{"formula": "4H-SiC", "sg": "P63mc", "case": "pair made of phosphorus substituting for silicon and oxygen substituting for carbon (PSi–OC), 4H polytype, charge +2, Cs symmetry, atom: the defect's O, with 3 Si as neighbours", "xc": "r²SCAN", "ωE (stiffest axis, all other atoms clamped) [1/cm]": 503, "ν̃_E (intermediate-stiffness axis, all other atoms fixed) [1/cm]": 492, "single-atom vibrational frequency in the softest direction with all other atoms frozen [1/cm]": 401}